At the r²SCAN level, a Ga atom (bonded to 4 O; 3.72 Å from the defect) at interstitial H (charge -1; as a hydroxyl; nearest metals Ga at 2.5 Å, Ga at 2.5 Å, Ga at 2.7 Å, Ga at 3.0 Å and Ga at 3.1 Å) in a-InGaO (In:Ga = 1:5) (remark: such values missed their lab check; a learned potential made the glass; metals trap two of the electrons, and in HSE06 such forms are almost never as stable as charge +1; includes a lasting rearrangement of the glass) shows a ⁷¹Ga quadrupolar coupling constant C_Q of 14.3 MHz and an electric field gradient asymmetry parameter of 0.08.
According to transition-state theory on r2SCAN+rVV10, tricarbonyl(trimethylenemethane)ruthenium adsorbed on a full inhibitor layer of benzoic acid (bound by PhCOOH + NH2* → C7H5O2* + NH3; 4.3 per nm²) on a-Si3N4 with an areal density of 4.3 per nm² for NH2 and 4.3 per nm² for NH (1.16 nm² cell, gas at 10 Pa) (remark: not checked against measurements; one patch of a glass that a learned potential made; the slab has a lower form; with estimated vibrations) has a log10 θ_mol,eq (fractional, non-reactive) at 250 °C of -9.8.
According to r2SCAN+rVV10, a SrRuO3/t-PbTiO3 (P4mm)/SrRuO3 (001) junction with RuO2-terminated electrodes at zero bias (short circuit) (17 cation planes thick, ending in PbO, cubic perovskite SrRuO3 strained to fit the film, abrupt single-domain model, with Ba in place of all the outermost cations at its top interface, polarized away from the top interface) (remark: not checked against measurements; sensitive to spin; a band edge is near the Fermi level in r2SCAN+rVV10, so carriers may spill into the film; a band edge is near the Fermi level in r2SCAN+rVV10, so carriers may spill into the film in the reference capacitor) has an n-type Schottky barrier shift at the top interface with respect to the stoichiometric case of 0.26 eV.
According to r2SCAN+rVV10, the reaction MeSH → CH3S* + H* (by C-H scission; MeSH = methanethiol) on bare molybdenum(110) (1.12 nm² cell) has an atoms-in-molecules (AIM) charge of the reacting C atom at the transition state of -0.29 e and an atoms-in-molecules (AIM) charge of the reacting H atom at the transition state of -0.10 e.
According to r2SCAN+rVV10, hydroxylated β-Ga2O3(010), with 5.8 terminal OH and 5.8 bridging OH per nm², after adsorbing 5.8 HCl per nm² (1.37 nm² cell) (remark: a rebuilt layer, which a real surface needn't reach) has an Ev of the slab's upper half relative to E_vac of -7.19 eV and a conduction band minimum of the slab's upper half relative to vacuum of -3.63 eV.
At the optB88-vdW//rev-vdW-DF2 level, the reaction 7 Al(CH3CH(CH2)CH3)3(g) + TiBr4(g) → Al3Ti(s) + 4 Al(CH3CH(CH2)CH3)2Br(g) + 13 CH3C(CH2)CH3(g) + 13/2 H2(g) (remark: this method missed its lab check, putting depositions too far uphill) shows an electronic energy of reaction of 8.09 eV, a thermodynamic driving force as ΔG of reaction at 200 °C, each gas at 1 bar of -4.79 eV, a thermodynamic driving force as ΔG of reaction at 300 °C, each gas at 1 bar of -7.09 eV and a thermodynamic driving force as ΔG of reaction at 400 °C, each gas at 1 bar of -9.39 eV.
At the LAK on r2SCAN geometries level, an O atom (bonded to 2 In and 1 Zn; 3.57 Å from the defect) at interstitial H (charge +1; as a hydroxyl; nearest metals In at 2.5 Å, In at 2.6 Å, Zn at 2.7 Å, In at 2.8 Å and Zn at 2.8 Å) in amorphous mixed oxide of indium, gallium and zinc in the atomic proportions 1:1:2 (remark: such values missed their lab check; a learned potential made the glass) shows a nuclear quadrupole coupling constant C_Q of ¹⁷O of 5.76 MHz.
At the r2SCAN+rVV10//rev-vdW-DF2 level, the elementary step CHCHCHCCH* → CHCHCH* + CHC* on HfN(100) with mixed Hf/N termination (remark: the same calculation in rev-vdW-DF2 missed its lab check; the program warned about an electronic state) shows an ETS − EIS, with the adsorbed reactant as initial state of 0.62 eV.
At the PBEsol level, h-BN-like bulk GaN (layers kept flat) with 12.5% of the cations replaced by Mg and 4.17% of the N atoms removed for charge compensation (stress-free, one quasi-random Ga42Mg6N46 cell) (remark: not checked against measurements) shows a total energy relative to the wurtzite structure of 340.8 meV per formula unit.
At the PBEsol ΔSCF on r2SCAN+rVV10 geometries level, a surface O atom (bonded to Si, and to Hf of the adsorbate; 0.3 Å below the adsorbate-free surface's top heavy atom) beside the adsorbed product of the step O-Hf(C5H5)(NMe2)2* + MeOH → O-Hf(C5H5)(NMe2)(OMe)* + HNMe2 (earlier: HfCp(NMe2)3 binds at O-H and loses NMe2 as HNMe2) on α-cristobalite SiO2(101) surface with 4.9 single silanol groups per nm² (coverage 0.61 per nm²) (remark: its lab check passed, but had no case like this; the product may have lower forms) shows a binding energy Eb of the oxygen 1s level with respect to the vacuum level of the surface without adsorbates (calibrated to one measured line) of 536.59 eV and a ΔBE(O 1s) vs. the substrate peak of -1.36 eV.
At the LDA level, polar orthorhombic (Pca21) ZrO2 with Si on 6.25% of the cation sites and uncompensated vacancies on 3.12% of the O sites (stress-free, one quasi-random Zr30Si2O62 cell) (remark: not checked against measurements) shows a Hill average of the bulk modulus, KH of 213 GPa and a shear modulus G (VRH) of 91 GPa.
According to r²SCAN, Bi-doped SiGe (F-43m, 7.3×10²⁰ cm⁻³, 3.12% of Ge sites substituted) (ordered alloy, periodic array of neutral dopants, at the undoped r2SCAN lattice, no spin-orbit coupling) (remark: not checked against measurements) has a folding-corrected band slope dE/dk at the Fermi surface relative to the undoped band's of 1.02, an unfolded spectral weight at the Fermi level of 73 %, a fraction of the band's weight on bismuth at the Fermi surface of 7.4 % and a projected weight of the undoped band on the atom to be replaced, at the Fermi surface of 1.6 %.
At the r²SCAN level, a self-supporting film (orientation (100), thickness 0.8 nm) of CuAl2 (copper dialuminide) in I4/mcm, no. 140 (8 atomic layers, both faces Al-terminated and cut 1.09 Å above the next Al layer, with 3.5 F atoms/nm² adsorbed in an ordered layer on the top face, 300 K, current along [010]) (remark: not checked against measurements) shows a ballistic Landauer conductance per width of 8.17 G₀/nm, an area-normalized ballistic conductance of 0.792 ×10¹⁵ S/m², a ballistic conductance per area normalized to the bulk value of 0.854, a fraction of bulk conductivity at the same constant scattering time of 0.701 and a ballistic conductance relative to the clean film along the same crystal direction of 1.05.
At the HSE06 on r2SCAN geometries level, InGaZnO4 (space group R3m) doped with 1.4×10²¹ cm⁻³ W on 11.1% of the In sites (crystal with Ga and Zn in separate layers, periodic array of neutral dopants, at the undoped r2SCAN lattice, site symmetry m, no spin-orbit coupling) (remark: not checked against measurements; dopant states pin the Fermi level, so the carrier count is an estimate) shows a Fermi energy referenced to the CBM (RBA, dopant-free host, same electron density) of 0.477 eV and an electronic density of states at EF from the undoped band structure, rigidly filled with the same number of conduction electrons of 7.6e+20 per eV per cm³.
At the r²SCAN level, an O atom (bonded to 3 In; 3.95 Å from the defect) at an O vacancy holding one H (charge -1; as H on metal; the missing O was bonded to 2 In and 1 Ga; nearest metals In at 1.6 Å, In at 2.0 Å, In at 2.9 Å, In at 3.5 Å and Ga at 3.5 Å) in InGaZnO4 (amorphous, low density, 5.24 g/cm³) (remark: not checked against measurements; a learned potential made the glass; metals trap two of the electrons, and in HSE06 such forms are almost never as stable as charge +1; without the cell's charged background, about 0.2 eV higher per unit of positive charge; with the core hole its sign may differ) shows an initial-state chemical shift of the O 1s binding energy from its mean in the defect-free film of -0.61 eV and a change in the atom's initial-state O 1s binding energy on introducing the defect of -0.12 eV.
At the rev-vdW-DF2 on r2SCAN+rVV10 geometries level, one W atom on free-standing monolayer h-BN with a four-atom hole (one N and its three neighbours) whose 6 rim atoms are replaced by O (remark: the same calculation in r2SCAN+rVV10 missed its lab check) shows a −ΔE_ads at the most stable site, relative to the free atom of 0.38 eV, a saddle-point energy for permeation relative to the free atom of 0.70 eV, an energy of the most strongly bound site measured from the adatom state on the pristine sheet of -0.04 eV and a saddle-point energy for permeation through the sheet, relative to an adatom on the pristine sheet of 1.05 eV.
According to one-shot HSE06 on r2SCAN+rVV10 orbitals and geometries, a freestanding HfO2 membrane with (001) faces and 8 cation layers, derived from the polar oIII polymorph (Pca2_1) (polar axis c, with 2 H2O taken up on each face per 26 Å² cell, faces named by its polarization as cut) (remark: the same calculation in r2SCAN+rVV10 missed its lab check; the film left that phase as it relaxed, and what it became depends on the search; rough, as the bare film leaves this phase) has a mean H2O uptake energy per molecule, relative to the adsorbate-free film (negative if downhill) of -1.214 eV.
At the r²SCAN level, diffusion of the Ni vacancy along the Σ5 (210)[001] symmetric tilt grain boundary in CsCl-type NiAl (remark: not checked against measurements) shows an energy change on moving the defect from bulk NiAl to the boundary (negative if energetically favourable) of -0.04 eV.
According to r2SCAN with spin–orbit coupling + Boltzmann transport with a constant mean free path, the Sr-Pd compound Sr2Pd in Pnma, no. 62 (r2SCAN structure, axes b < a < c) (remark: the same calculation in r2SCAN missed its lab check) has an apparent charge-carrier density from the modulus of the mean Hall constant at 295 K of 0.632 ×10²² cm⁻³ and a μH/λ at 295 K (mean free path λ in nm) of 2.30 cm²/Vs.
At the HSE06 level, a Rh interstitial in Si (silicon) (in its lowest form at each charge) shows a ΔEf (q = -1, EF = E_VBM) at a hydrostatic volume change ΔV/V0 = -1.5% of 46 meV, a ΔEf (q = -1, EF = E_VBM) at a hydrostatic volume change ΔV/V0 = +1.5% of -48 meV, a formation energy shift for q = -1 at EF = EV under +2% in-plane biaxial strain on (001), energetically preferred orientation of -264 meV, a formation energy at -1% strain under [110] uniaxial stress relative to the unstrained crystal, charge state -1, energetically most favourable orientation, Fermi level at the valence band maximum of -64 meV and a formation energy at +1% strain under [110] uniaxial stress relative to the unstrained crystal, charge state -1, energetically most favourable orientation, Fermi level at the valence band maximum of -63 meV.
According to harmonic transition-state theory on rev-vdW-DF2, the reaction CCCCC* → CCCC* + C* on Rh(111) (remark: this method missed its lab check on barriers) has a lg(k_fwd/s⁻¹) at 200 °C of 0.9, a lg(k_fwd/s⁻¹) at 300 °C of 2.9, a lg(k_fwd/s⁻¹) at 400 °C of 4.4 and a log10 of the reverse reaction rate per site in s⁻¹ at unit coverages and 300 °C of 1.2.
At the LAK on r2SCAN geometries level, an In atom (bonded to 5 O; 3.92 Å from the defect) at interstitial H (charge -1; as H on metal; nearest metals In at 1.9 Å, In at 2.1 Å, In at 2.9 Å, In at 3.2 Å and In at 3.7 Å) in amorphous mixed oxide of indium, gallium and zinc in the atomic proportions 3:1:1 (remark: such values missed their lab check, which had only other elements; a learned potential made the glass; usually not the lowest form at this charge; includes a lasting rearrangement of the glass) shows a ¹¹⁵In quadrupolar coupling constant C_Q of -164 MHz.
According to HSE06, a B interstitial in monoclinic arsenic triselenide (remark: a charge may not be stable; a lower state may be missing; this method missed its lab check) has a (+1/+3) level relative to the valence band maximum of 0.18 eV and a (+1/+3) level's depth below the conduction band minimum of 1.88 eV.
At the r2SCAN-D4//ωB97X-D3(BJ) level, the gas-phase reaction e + SnH(CF3) → Sn(CF3) + H⁺ + 2e (remark: not checked against measurements) shows a minimum energy thermochemically required for the reaction at 0 K of 16.14 eV.
According to r2SCAN+rVV10, wurtzite Al0.75Sc0.25N with 16.7% La on the cation sublattice ((0001) film at +3% biaxial strain, one quasi-random Al28Sc12La8N48 cell) has an average effective coordination number of Al of 3.9, an average bond length of Al of 1.937 angstrom, an average effective coordination number of La of 4.3, an average bond length of La of 2.383 angstrom, an average effective coordination number of Sc of 4.0 and an average bond length of Sc of 2.125 angstrom.
At the r2SCAN+rVV10//rev-vdW-DF2 level, CpH adsorbed on Si-terminated Mo3Si(110) (remark: the same calculation in rev-vdW-DF2 missed its lab check) shows an Ead (negative = bound) of -1.42 eV and a formation energy (reference species: CH4(g), H2(g)) of 5.35 eV.
At the optB88-vdW//r2SCAN+rVV10 level, the reaction Ru(EtCp)(dmpd) → Ru(dmpd)* + EtCp* (Ru(EtCp)(dmpd) = (2,4-dimethylpentadienyl)(ethylcyclopentadienyl)ruthenium) on bare copper(111) (0.88 nm² cell) (remark: r2SCAN+rVV10 missed its lab check on barriers; crowded by its periodic images; the saddle covers only part of the step) shows an activation barrier relative to the adsorbed state of 1.50 eV and a transition-state energy relative to the separated reactants of 0.34 eV.
According to r2SCAN ΔSCF, an O monovacancy in cubic scandium oxide (charge 0, atom: O with 4 Sc at 2.10 to 2.14 Å, 2.7 Å from the defect) (remark: such values missed their lab check) has an O 1s XPS chemical shift relative to the defect-free host of -0.01 eV, an O 1s BE shift due to initial-state effects, relative to the perfect lattice of 0.08 eV and a final-state contribution to the O 1s core-level shift relative to the perfect crystal of -0.09 eV.
At the r2SCAN-D4/SMD//B3LYP-D4 with no outer waters level, the complexation equilibrium [GeF5(H2O)]⁻(aq) + F⁻(aq) ⇌ [GeF6]²⁻(aq) + H2O (remark: the same calculation in ωB97M-V/SMD missed its lab check; the method's mean absolute error on like measurements is 8.8 log units) shows a log10 of the complex formation constant at 25 °C of 17.5.
According to rev-vdW-DF2, SiF3I adsorbed on Ru/Si-terminated CsCl-type RuSi(110) has a shortest adsorbate-to-substrate I–Ru bond distance of 2.82 angstrom, a d(F–Si) in the adsorbate of 1.58 angstrom and a d(Si–I) in the adsorbate of 2.46 angstrom.
At the optB88-vdW//rev-vdW-DF2 level, the reaction Ti(cyclo[CCHCHCHCHCH])* → Ti* + cyclo[CCHCHCHCHCH]* on Al-terminated γ-TiAl(110) (remark: the same calculation in rev-vdW-DF2 missed its lab check; no saddle was found on the path; the top lies below the separated reactants or products) shows an E_max(proposed path) − E(adsorbed reactant) of 1.58 eV.
At the ωB97M-V//ωB97X-D3(BJ) level, the gas-phase dissociation Si(vinyl)2 → Si(vinyl) + C2H3 (remark: not checked against measurements) shows an energy required to break the bond at T = 0 K of 3.67 eV.